Ti3Mo5 [Im-3m] was studied in PET-OMat-S (machine-learned potential), where its bulk modulus equals 186 GPa. Within r2SCAN meta-GGA, Ga1 Os1 Tl1 [I4mm] is found to have a volume of 18 Å³/atom. Ge1 Mn1 Sr1 [P4/nmm] was studied in PBEsol+DMFT, where its largest lasting moment of a d shell in the paramagnet equals 2.572 μB and its largest instantaneous moment of a d shell equals 3.005 μB. zincblende aluminum phosphide [F-43m] (+2% uniaxial strain along [110]) was studied in PET-OMAD-S (machine-learned potential), where its volume equals 21 Å³/atom. Within HSE06 hybrid DFT, Cd1 Hg2 S1 Te2 [P3m1] (on the lattice of MgHg2STe2) is found to have a calculated band gap of 0.2 eV. Within DFT (PBEsol), Ba2 O4 V1 [I4/mmm] (+3% biaxial strain in the (100) plane) is found to have a volume of 15 Å³/atom. strontium stannate (SrSnO3) [Imma] (+4.5% shear strain between [001] and [100]) was studied in r2SCAN meta-GGA, where its lowest optical phonon at the zone centre (negative if imaginary) equals 41.44 cm⁻¹, its mean electronic relative permittivity equals 3.975 and its long-wavelength refractive index (mean over directions) equals 1.994. Within DFT (PBEsol), Cd1 F6 Rb1 Sb1 [P312] is found to have a formation energy of -2.4 eV/atom. In1 Se2 V1 [P-6m2] (+0.75% shear strain between [0001] and [1-100]) was studied in DFT (PBEsol) (remark: without LO-TO splitting), where its highest zone-center phonon frequency equals 384 cm-1. Within r2SCAN meta-GGA, lanthanum disilicide (LaSi2) [P6/mmm] is found to have a formation energy of -0.7 eV/atom. Experiment gives LaSi2 (I41/amd) a formation enthalpy of -44.4 kcal/mol (298 K). thallium arsenic selenide (Tl3AsSe3) [R3m] was studied in r2SCAN meta-GGA (remark: without LO-TO splitting), where its highest zone-center phonon frequency equals 243 cm-1. Within HISS, Pt1 Sn1 [P2_13] is found to have a calculated band gap of 0.0 eV. As measured, Pt1 Sn1 (B8_1, P63/mmc) has a band gap of 0 eV (a metal, no gap). AgCd2GaS4 [I-42m] was studied in DFT (PBEsol) (remark: doubtful), where its static dielectric constant equals 10. MgAu2Se4 [I41/a] was studied in optPBE-vdW (remark: doubtful: it includes the strain energy of another functional's geometry), where its formation energy equals -0.4 eV/atom. Cs1 Lu1 Se1 Te1 [R3m] was studied in PET-MAD-S 1.6 (machine-learned potential), where its bulk modulus equals 34 GPa. Ti2 Zn1 [P6_3/mmc] was studied in r2SCAN meta-GGA, where its calculated band gap equals 0.0 eV. Within DFT (PBEsol), Ca2 Mg1 N1 P1 [P4/mmm] (remark: without LO-TO splitting) is found to have a highest zone-center phonon frequency of 586 cm-1. scheelite yttrium niobate (+0.8% biaxial strain in the (001) plane) was studied in r2SCAN meta-GGA, where its lowest optical phonon at the zone centre (negative if imaginary) equals 114.0 cm⁻¹, its mean electronic relative permittivity equals 4.406, its long-wavelength refractive index (mean over directions) equals 2.099 and its birefringence (extraordinary less ordinary index) equals -0.072. Within r2SCAN meta-GGA, In1 Ir1 Sr1 Ti1 [F-43m] is found to have a lowest optical phonon at the zone centre (negative if imaginary) of 105.3 cm⁻¹. Within r2SCAN meta-GGA, RhCu2Zn3 [P4/mmm] is found to have a volume of 13 Å³/atom. Within DFT (PBEsol), ordered Mg0.75Cd0.25O [C2/m] (on the lattice of Mg3ZnO4) is found to have a calculated smallest direct gap of 3.220 eV. tin diselenide (SnSe2) [I4/mcm] was studied in optB88-vdW, where its lowest optical phonon at the zone centre (negative if imaginary) equals -47.49 cm⁻¹. Within PET-OMat-S (machine-learned potential), Cr2 Mo3 Ti1 V6 [Immm] is found to have a formation energy of 0.0 eV/atom. BeZn3Te4 [I-42m] was studied in HSE06 hybrid DFT, where its calculated smallest direct gap equals 2.731 eV. Within SevenNet-0 (machine-learned potential), HfRu2Si2 [I4/mmm] is found to have a formation energy of -0.8 eV/atom. Pt1 S6 Sn1 Zr1 [Cm] was studied in r2SCAN meta-GGA, where its hole mass (harmonic mean over directions) equals 0.879 m_e. Within r2SCAN meta-GGA, Al2 As5 Ga1 In2 [I-4m2] is found to have a bulk modulus of 68 GPa. Within HSE06 hybrid DFT, Si2 Sn1 [I4_1/amd] (+1.6% biaxial strain in the (110) plane) is found to have a calculated band gap of 0.6 eV. BeZnTe2 [P-4m2] (+1.5% uniaxial strain along [001]) was studied in PBEsol on HSE06 bands + spin-orbit coupling, where its electron mobility at 300 K (mean over directions) equals 252.9 cm²/(V s), its electron mobility at 300 K (along the stress) equals 328.2 cm²/(V s), its electron mobility at 300 K (across the stress, on average) equals 215.3 cm²/(V s), its hole mobility at 300 K (mean over directions) equals 273.0 cm²/(V s), its hole mobility at 300 K (along the stress) equals 223.8 cm²/(V s) and its hole mobility at 300 K (across the stress, on average) equals 297.6 cm²/(V s). Within TASK, Ag2 Hg1 Pb1 S2 Se2 [Fmm2] is found to have a density of states within about 0.2 eV of the Fermi level of 0.092 states/eV per atom. Cu1 Mo1 Nb2 Ru4 [P4/mmm] was studied in r2SCAN meta-GGA, where its volume equals 15 Å³/atom. Within BEEF-vdW, Bi1 Cl1 Sr2 [R-3m] is found to have a formation energy of -1.5 eV/atom.